## MgS (F-43m)
HSE06 results
calculated direct gap Eg^dir: 4.57 eV